[rev-vdW-DF2] aluminium monoselenide (R3m, no. 160): volume = 25 Å³/atom
[hybrid DFT (HSE06)] LaGaOSe2 (Pbcm, no. 57): volume = 20 Å³/atom